Simulation summary

Compound; Symmetry; Theory; Remark; Result
CaCuF6; P-1; DFT (r2SCAN); -; bulk modulus B 42 GPa
orthorhombic V6MoGe; Cmmm; DFT (r2SCAN); metallic, and in good metals electrons carry most of the heat; "ratio of bulk to shear moduli (K/G) 2.89; longitudinal wave speed cL 6.38 km/s; speed of sound (transverse waves) 3.11 km/s; mean sound speed 3.49 km/s; Debye temperature θD 436 K; amorphous limit of the lattice thermal conductivity 1.2 W/(m·K)"
monoclinic Sr3Hf2VO9; C2/m; r²SCAN+U; -; C46 -14.9 GPa
triclinic SrEuNbVO6; P1; r²SCAN+U; -; net magnetic moment μ 0.00 μ_B/atom
monoclinic Y2NiFeO6; P21/c; r²SCAN+U; -; C46 3.0 GPa
La(CO3)F; P-62m; hybrid DFT (HSE06); -; calculated bandgap 6.84 eV
AgPdO2; Pmna; hybrid DFT (HSE06); -; calculated Eg^dir 1.52 eV
orthorhombic IrBi2; Pnnm; r²SCAN+rVV10; -; "average Bader volume of Ir 22.9 Å3; average Bader volume of Bi 26.1 Å3"